First-principles data

Formula	Space group	System	Method	Remark	Result
Si dangling bond (backed by two Si and one Ge) with added H near the interface of SiO2 on Si0.5Ge0.5(001) strained to Si	-	located in Si0.5Ge0.5, interface 2 at a distance of 0.8 Å	HISS	one site in one model; shallow levels aren't counted; a lower structure may be missing	defect charge q stable over the whole Si0.5Ge0.5 bandgap 0.00 e
initial intermediate of aqueous acid hydrolysis with H3O⁺ of the Si-O bond in Si(OH)F2-OSiH3, a cluster model for SiO2	-	4 further explicit waters, etchant at 1 mol/L, associative path; at this point: adduct	B3LYP-D4/C-PCM	-	Si-O bond distance (bond to the leaving group) 1.638 Å
PtF–acac bond cleavage in gaseous PtF(acac), releasing acac	-	acac: acetylacetonato	r2SCAN-D4//ωB97X-D3(BJ)	not checked against measurements	bond cleavage energy at 0 K 4.18 eV
wurtzite ZnO	P63mc	Cu on Zn's site next to S on O's site, in its lowest form at each charge	HSE06	not checked against measurements	relaxation volume of the defect with charge 0 11.5 Å³; biaxial strain coefficient of the formation energy, (001) plane, tensile strain positive, charge state q = 0 -127 meV/%; strain sensitivity of the defect formation energy under [100] uniaxial tensile stress, signed minimum over orientations (q = 0) -57 meV/%; highest slope of formation energy vs. tensile strain among defect orientations, uniaxial stress along [100], charge 0 -25 meV/%
tetragonal (P42/nmc) ZrO2 with Sc on 12.5% of the cation sites and Mo on 6.25% of the cation sites	-	stress-free, one quasi-random Zr26Sc4Mo2O64 cell	HSE06	not checked against measurements	mean high-frequency relative permittivity 4.74
anatase TiO2	I41/amd	interstitial Zn, in the lowest form on its migration path	HSE06	not checked against measurements	relaxation volume ΔV_rel of the +2 charge state, Fermi energy at the valence band edge 8.0 Å³; charge-state +2 relaxation volume, Fermi level pinned to the conduction band edge 7.6 Å³
W-on-Zn substitutional defect near the amorphous HfO2/amorphous InGaZn4O7 heterointerface	-	0.3 Å into the a-HfO2 from interface 1	HSE06	one site in one model; shallow levels aren't counted; includes a wider rearrangement of the stack	lowest-formation-energy charge state across the whole amorphous InGaZn4O7 band gap 4 e
wurtzite aluminum nitride	#186	nearest-neighbor Mg_Al–B_Al pair, charge +1, spin 1, about Cs symmetry, nucleus: N with 3 Al at 1.91 Å and 1 Mg at 2.35 Å, 5.21 Å from the atom with the most spin	HSE06	-	¹⁴N Fermi contact hyperfine constant 8.37 MHz; ¹⁴N dipolar HFCC A_dip (A∥ = A_iso + 2A_dip) 15.8 MHz; ¹⁴N quadrupole coupling constant e²qQ/h 5.44 MHz; asymmetry parameter η 0.02; ∫(ρ↑ − ρ↓) dV over the atom's Voronoi cell 0.680 electrons; s-projected spin magnetization within the atom's PAW sphere 0.015 electrons
hydrogen-passivated Si(100)-2×1 surface with one H bonded to each dimer Si atom	-	reaction Si-H* + Si(OEt)4 → Si-OEt* + SiH(OEt)3 (ligand's swap with surface hydrogen), 1.18 nm² supercell	r2SCAN+rVV10	not checked against measurements	reactant Ead (negative for exothermic adsorption) -0.58 eV; reaction energy with reactants and products at infinite separation 0.41 eV; reaction energy from separated reactants to separated products at the most favorable site found 0.34 eV; relative energy of the adsorbed product state before desorption (separated reactants = 0) -0.06 eV; desorption energy E_des of the gaseous product 0.47 eV
zinc-blende gallium(III) arsenide	-	nearest-neighbor H_i–Ga_As pair, ground-state structure at each charge state q	r2SCAN	-	ε(0/-) − Ev 0.28 eV; pressure dependence of the (0/-1) level above EV, d(ET − EV)/dP -3 meV/GPa; d(EC − ET)/dp, 0/-1 level 113 meV/GPa
β-Si3N4(0001) with 6.0 Cl and 6.0 NH per nm²	-	etch step (*N)2(*NH)SiCl + HCl(g) → (*N)(*NH)SiCl2 + *NH (HCl breaking the Si-N back bond (to *N)), 1.50 nm² cell	HSE06-D3(BJ)//r2SCAN+rVV10	one edge is a state of the slab's back; the product is barely a minimum	calculated bandgap of the thin slab with surface states in the adsorbed-product configuration 4.95 eV
the transition state of the gas-phase ligand exchange GeH4 + AlI3 → GeH3I + AlHI2	-	singlet path	ωB97X-D3(BJ)	-	magnitude of the imaginary wavenumber 246 1/cm; Ge–Al bond length (additional bond between the reactants) 3.05 Å; Mayer bond order of the extra germanium–aluminum bond connecting the two reactant fragments 0.19; Hirshfeld partial charge summed over the first reactant's atoms 0.10 e
Ar segregated to the coincidence interface between Mo(110) and body-centered cubic Ta(110)	-	on the most compressed Mo site, 1 solute/0.63 nm², 9:8 surface cells, twisted by 19.5°, Ta strained by 1.1% and 1.1% in plane	r2SCAN	not checked against measurements; an idealized interface, with no sites tried inside the Ta; an atom of the conductor has entered the other material	segregation energy from substitutional solution in bulk molybdenum (negative when the solute is bound) 0.03 eV
uncovered (111) face of palladium	-	surface Pd atom (bonded to H and 9 Pd, and to As of the adsorbate; 0.1 Å above the adsorbate-free surface's top heavy atom) beside reacted AsH3 (split into As (on Pd) and 3 × H (on Pd)), θ = 0.95 nm⁻²	PBEsol ΔSCF on r2SCAN+rVV10 geometries	its lab check passed, but had no case like this; other products may be lower	Pd 3d5/2 core-level binding energy relative to EF (calibrated against one experimental peak) 335.81 eV; Pd 3d5/2 binding energy shift relative to the substrate peak 0.73 eV
reaction Rh(EtCp)(cod)* + O* → Rh(EtCp)* + cyclo[CH(O)CH2CH2CHCHCH2CH2CH]* on Rh(211)	-	cod: 1,5-cyclooctadiene	r2SCAN+rVV10//rev-vdW-DF2	the same calculation in rev-vdW-DF2 missed its lab check; an adsorbate's ring lies on the surface, and has nearly left its metal; the barrier may be far too high, as the path may not begin at the reactant's lowest pose; only an estimate, as no saddle converged; the slab's lower magnetic state isn't used	Ea relative to separately adsorbed reactants 2.08 eV
conversion of adsorbed HCOOH to adsorbed COOH plus adsorbed hydrogen on Ir(111) covered beforehand by 1.9 hfac per nm²	-	1.61 nm² cell, hfac: hexafluoroacetylacetonate	optB88-vdW//rev-vdW-DF2	the same calculation in rev-vdW-DF2 missed its lab check on clean surfaces' barriers	activation energy from the adsorbed reactant 0.78 eV; transition-state energy relative to the separately adsorbed products 1.19 eV
alpha-gallium(III) nitride	-	nearest-neighbor V_N–Al_Ga pair, M_tot = 1 μ_B at q = +2, M_tot = 0 μ_B at q = +1	HSE06 + one-dimensional multiphonon theory	one charge is never the lowest (negative U); the pair isn't bound at some charges; such values missed their lab check badly, and real capture can be far faster	hole capture cross section by direct multiphonon emission at 300 K for the defect in charge state +1 6.3e-20 cm²; hole capture cross section by direct multiphonon emission at 150 K for the defect in charge state +1 7e-21 cm²; hole capture cross section by direct multiphonon emission at 450 K for the defect in charge state +1 1.7e-19 cm²; nonradiative hole capture coefficient at 300 K, direct multiphonon emission, for a centre initially in charge state +1 6.3e-13 cm³/s; activation energy of the hole capture cross section near 300 K for charge state +1 0.07 eV
molybdenum monocarbide	#187	Ge diffusion by exchange with a vacancy, substitutional on the Mo site, paired with V_Mo	optB86b-vdW on r2SCAN geometries	the same calculation in r2SCAN missed its lab check	diffusion activation energy at constant vacancy concentration 2.26 eV
amorphous In-Zn oxide (In:Zn = 2:1)	-	Zn atom (bonded to 4 O at 1.90 to 2.02 Å) (the higher in coupling of 2 such), defect-free, quenched sample 8	r2SCAN	such values missed their lab check; a learned potential made the glass	⁶⁷Zn NMR quadrupolar coupling parameter C_Q 21.0 MHz; electric field gradient asymmetry parameter 0.32
splitting of Hf(NH3)I3* into HfI3* + NH3* on the mixed hafnium/nitrogen-terminated HfN(100) surface	-	-	r2SCAN+rVV10//rev-vdW-DF2	the same calculation in rev-vdW-DF2 missed its lab check	activation energy from the adsorbed reactant 0.57 eV
diffusion of the pair of substitutional Sb and a vacancy on Si sites along the (103)[010] symmetric tilt grain boundary in C11b WSi2	-	-	RPBE	not checked against measurements	segregation energy of the defect from the WSi2 lattice interior (negative = trapped at the boundary) -1.01 eV
crystalline Y2O3	Ia-3	etch reaction 1/2 Y2O3(s) + 3 HCl(g) + 2 NH3(g) → YCl3(NH3)2(g) + 1.5 H2O(g)	rev-vdW-DF2//r2SCAN+rVV10	only r2SCAN+rVV10 has a lab check's verdict	overall energy of reaction per atom etched -1.43 eV
initially bare Ru(10-10), after adsorbing 2.2 S per nm²	-	reaction S(g) → S(surface), 0.92 nm² cell	RPBE//r2SCAN+rVV10	r2SCAN+rVV10 missed its lab check; r2SCAN+rVV10's magnetism here may be an artefact	mean reaction energy between zero coverage and this coverage -5.35 eV
a-SiO_x with x = 1.75 (simulation cell: Si40O70)	-	reaction Si-O + HBr → Si-Br + H-O of one molecule with one Si-O bond, one site picked for a low-lying product, d(Si–O) = 1.64 Å, ∠Si–O–Si = 128°, attacked Si bound to 4 O, leaving O to 2 Si	rev-vdW-DF2 on r2SCAN+rVV10 geometries	the same calculation in r2SCAN+rVV10 missed its lab check on reaction energies; the glass is a bond-switching model	reaction energy ΔE referenced to the isolated molecule and the bare glass, negative if favorable -0.33 eV
Pt(111)/w-Al0.67Sc0.33N(0001)/Pt(111) capacitor in short circuit	-	8 cation planes thick, ordered alloy with zigzag chains of the rarer cation, fcc Pt strained to fit the film, abrupt single-domain model, with Ta in place of the metal of the electrode's first plane at its top interface	PBEsol with a finer k-mesh on r2SCAN+rVV10 geometries	not checked against measurements; an electrode reconstructed	ΔE (Pup state minus P_down state) 2.42 J/m^2
second transition state for Ga–O bond cleavage in Ga(OH)F(H2O)-OGa(OH)2(H2O) (Ga2O3 cluster model) by H3PO4 in aqueous solution	-	3 further explicit waters, etchant at 1 mol/L, a path on which the metal first binds the new group; at this point: Ga-O breaks	ωB97M-V/SMD//B3LYP-D4	-	WBI of the Ga–O bond to the leaving group 0.08
bare rutile GeO2(110)	-	ordered monolayer of the amine C6H7N (R-NH2 → RNH2*, R = phenyl), 2.8 molecules per nm², 1 per cell	r2SCAN+rVV10 on rev-vdW-DF2 geometries	this kind of calculation missed its lab check; sensitive to the slab's thickness; such changes were mostly too negative	work function change upon coating (vacuum level shift, no band bending) -2.35 eV
O interstitial in amorphous In-Zn-O (In:Zn = 1:2)	-	at a site where it rests at charge 0 as a peroxide ion, with O bonded to Zn at 1.97 Å, Zn at 2.08 Å, and O bonded to In at 2.13 Å, In at 2.23 Å, Zn at 2.42 Å, Fermi level at the conduction band minimum, against ½O2	HSE06	a learned potential made the glass; not checked against measurements, and a related check on crystals missed; one site in one model; includes a lasting rearrangement of the glass	formation energy at charge -2 0.02 eV
polar o-phase (Pca21) ZrO2 (010) film with 6 layers of metal ions and vacuum on both sides	-	polar c direction, nothing adsorbed, each 54 Å² 2×1 cell with 1 O vacancy and 2 La in place of Zr, La in the top cation plane	LDA on r2SCAN+rVV10 geometries	the same calculation in r2SCAN+rVV10 missed its lab check; includes a lasting rearrangement of the host; the doped film is only metastable with the dopants in the middle	segregation energy relative to the film center (negative if favorable) -0.440 eV per La
amorphous SiO2 capped with amorphous ZrO2	-	Zr atom (bonded to 7 O at 1.96 to 2.46 Å; 2.7 Å from the defect's centre; 0.9 Å into the amorphous ZrO2 from the interface) at an O vacancy (charge +2; 2.8 Å into the amorphous ZrO2 from the interface) in a stack	PBEsol ΔSCF on HSE06 geometries	atoms' shifts narrowly missed their lab check; one small model of the interface; includes a wider rearrangement of the stack; atoms move off their sites	core-level shift (CLS) of Zr 3d from its mean binding energy inside the pristine (defect-free) amorphous ZrO2 0.77 eV; initial-state contribution to the Zr 3d core-level shift relative to the mean line position inside defect-free amorphous ZrO2 0.66 eV; Zr 3d binding energy shift arising from final-state effects, relative to the average line inside the amorphous ZrO2 in the absence of the defect 0.11 eV
amorphous In-Ga-Zn oxide (In:Ga:Zn = 2:3:1)	-	In atom (bonded to 6 O; 3.91 Å from the defect) at interstitial H (charge -1; as H on metal; nearest metals In at 1.7 Å, In at 3.0 Å, Ga at 3.1 Å, Ga at 3.3 Å and Ga at 3.6 Å)	r2SCAN	not checked against measurements; a learned potential made the glass; usually not the lowest form at this charge; without the cell's charged background, about 0.2 eV higher per unit of positive charge; with the core hole its sign may differ	initial-state In 1s core-level binding energy shift relative to the In average in the defect-free film 0.13 eV; initial-state In 1s core-level binding energy shift relative to the same atom in the defect-free structure 0.05 eV
amorphous In-Ga oxide (In:Ga = 2:1)	-	hydroxyl's O at interstitial H (charge +1)	r2SCAN with half a core hole	such values missed their lab check; a learned potential made the glass; some sites include a lasting rearrangement of the glass	mean O K-edge NEXAFS onset of the 11 sites having 3 In as bonded neighbours (threshold of 0.25 Mb, spectra broadened by 1 eV and calibrated to the experimental peak of ZnO) 533.28 eV; O K-edge absorption onset averaged over the 3 sites bonded to 1 In and 1 Ga (0.25 Mb threshold, 1 eV broadening, calibrated to the measured ZnO peak) 533.53 eV; O K-edge absorption onset averaged over the 7 sites bonded to 1 In and 2 Ga (0.25 Mb threshold, 1 eV broadening, calibrated to the measured ZnO peak) 534.02 eV; spectral center of mass of the oxygen K-edge XAS within 528–548 eV, after 1 eV broadening and alignment to the measured ZnO peak, mean over 33 sites 540.08 eV; center of gravity of the O K-edge absorption spectrum between 528 and 548 eV (broadened by 1 eV, calibrated against the measured peak of ZnO, lowest of 33 sites) 539.40 eV; O K-edge XANES centroid energy (max. of 33 sites, range 528–548 eV, broadening 1 eV, calibrated to the expt. ZnO peak) 540.77 eV